Compound	Symmetry	System	Functional	Remark	Result
trigonal Rh2NiZn3 (10-10) surface	P-3m1, trigonal	10.8 Å film	r2SCAN meta-GGA	-	calculated band gap E_g 0.00 eV
tetragonal TaMo6	I4/mmm, tetragonal	-	r2SCAN meta-GGA	-	calculated band gap E_g 0.00 eV
orthorhombic Sc4N2Te3	Pnma, orthorhombic	Cl(Te) defect (4-fold site), 1 in 12	LC-ωPBE	-	total spin moment m_s of the cell 1 μ_B; largest atomic spin magnetic moment 0.349 μ_B
RbNbAsO5Cl	P4/nmm	-	HSE06 hybrid DFT	-	calculated minimum direct energy gap 4.975 eV
trigonal Pt2AuAg3	P-3m1, trigonal	-	DFT (PBEsol)	-	electronic DOS in a window of about ±0.4 eV centered on the Fermi energy 0.385 states/eV per atom
tetragonal La5Ag2In	I4/mcm, tetragonal	Ag(La)[0] defect (14-fold site), 32-atom cell	HSE06 hybrid DFT	-	electronic DOS in a window of about ±0.4 eV centered on the Fermi energy 0.945 states/eV per atom
V2MnBr6	C2/m	sheet, 1 layer	DFT-LDA	not the ground state	largest atomic spin magnetic moment 4.593 μ_B
tetragonal VRuNiGa (100) surface	I-4m2, tetragonal	5.7 Å film	DFT (PBEsol)	-	specific surface energy 2.65 J/m^2